Formula & Symmetry & System & Theory & Average outward movement of the atoms coordinating the defect site [Å] & Maximum host-atom displacement [Å] \\
\hline
Ba2Pd4ZnIn3 & C222 & neutral vacant Ba site, periodic cell with 30 atoms & DFT-r2SCAN & -0.040 & 0.613 \\